Computed values

With r2SCAN+U, we obtain for Co2Ti3W(PO4)6 (R3) a G of 54.3 GPa, a Young's modulus E of 144 GPa, a Poisson ratio of 0.32, a density of 3.79 g/cc, a bulk modulus under hydrostatic loading of 134 GPa and an elastic anisotropy index Aᵁ of 0.13.
Calculations on La2Fe2Sn2C (C2/m) with DFT-r2SCAN yield a lanthanum 5d density of states at the Fermi energy per eV per lanthanum atom of 0.17, a lanthanum 4f density of states at the Fermi energy per eV per lanthanum atom of 0.021, an iron 3d density of states at the Fermi energy per eV per iron atom of 0.28, a tin 5s density of states at the Fermi energy per eV per tin atom of 0.006, a tin 5p density of states at the Fermi energy per eV per tin atom of 0.064 and a carbon 2p density of states at the Fermi energy per eV per carbon atom of 0.023.
Calculations on WFe5 (P4/mmm) with DFT-r2SCAN yield a tungsten 5d density of states at the Fermi energy per eV per tungsten atom of 0.79 and an iron 3d density of states at the Fermi energy per eV per iron atom of 0.52.
With DFT-r2SCAN, we obtain for MgPtCuAu (Pmmm) a modulus of the copper nuclear quadrupole coupling e²Qq/h of 13.2 MHz and a highest NQR transition frequency for Cu of 7.35 MHz.
Calculations on CsPbF5 (Imma) with DFT-r2SCAN yield a calculated band gap of 3.7 eV.
Calculations on Cs2Pb3S4 (C2/c) with r2SCAN+rVV10 yield a formation energy of -0.8 eV atom⁻¹.
With DFT-r2SCAN, we obtain for WPt9Zn2 (P4/mmm) a CIE L* of 85, a CIE 1976 a* coordinate of 2, a CIELAB b* of 2 and a C* value in CIELAB color space of 3.
With r2SCAN+U+rVV10, we obtain for C14H18N2Ni2O14 (P-1) a C 2p orbital occupancy per atom of 2.5, a C 2p-band center vs. VBM (occupied states) of -5.38 eV, an O 2p orbital occupancy per atom of 4.9 and an O 2p-band center vs. VBM (occupied states) of -3.72 eV.
Calculations on K2AgSnCl8 (P-1) with r2SCAN+rVV10 shifted to the HSE06 gap yield a n∞ of 1.82, an optical permittivity ε_opt of 3.33, a refractive index at 589 nm of 1.88, a static electronic birefringence of 0.187, a birefringence at 589 nm of 0.296 and a threshold energy for direct absorption of 1 per micrometer of 1.67 eV.
With r2SCAN+SOC, we obtain for CsNaBi (P-1) a r²SCAN bandgap including SOC of 0.15 eV.
With DFT-r2SCAN, we obtain for Ba3SrO4 (Cmmm) a C44 of 38.0 GPa, a C55 of 45.7 GPa and a C66 of 38.5 GPa.
Calculations on Co3Pt12Zn (P4/mmm) with DFT-r2SCAN yield a cobalt 3d density of states at the Fermi energy per eV per cobalt atom of 0.56, a platinum 5d density of states at the Fermi energy per eV per platinum atom of 0.81 and a zinc 3d density of states at the Fermi energy per eV per zinc atom of 0.011.